clean copper (111) surface, (cyclopentadienyl)tris(dimethylamido)hafnium adsorbed on a full inhibitor layer of iodoethane (bound by EtI → C2H5* + I*; 2.7 per nm²), in-plane cell area 1.48 nm²; transition-state theory on r2SCAN+rVV10 (remark: not checked against measurements; with estimated vibrations); Arrhenius desorption activation energy of the intact molecule at 250 °C: 0.71 eV; log10 of the attempt frequency for molecular desorption in s⁻¹ at 250 °C: 19.1; log10 k_des (k_des in s⁻¹) for desorption of the intact molecule at 150 °C: 10.6; log10 k_des (k_des in s⁻¹) for desorption of the intact molecule at 250 °C: 12.3